DFT results

Sr2Pd2Cu (space group C2/c, #15) by r²SCAN -> perceptual lightness L* 73, CIELAB a* 4, CIE b* 1, C*_ab 4
Sr5Ga5Bi (space group P-6m2) by r²SCAN -> perceptual lightness L* 77, CIELAB a* 5, CIE b* -1, C*_ab 5
Lu3Pd5 (space group Cmcm, #63) by r²SCAN -> perceptual lightness L* 75, CIELAB a* 2, CIE b* 2, C*_ab 3
Y6As2P3S (space group C2/m) by r²SCAN -> perceptual lightness L* 64, CIELAB a* 0.00, CIE b* 0.00, C*_ab 0.00
Sn3As4 (space group C2/m, #12) by r2SCAN+rVV10 -> perceptual lightness L* 78, CIELAB a* 2, CIE b* -1, C*_ab 3
SrAuAl2 (space group Cmcm) by r²SCAN -> perceptual lightness L* 77, CIELAB a* 6, CIE b* -1, C*_ab 7
SbTe2Se6 (space group C2/m, #12) by r2SCAN+rVV10 -> perceptual lightness L* 77, CIELAB a* -1, CIE b* -3, C*_ab 3
Sc2AuSn (space group I4/mmm) by r²SCAN -> perceptual lightness L* 68, CIELAB a* -1, CIE b* -7, C*_ab 7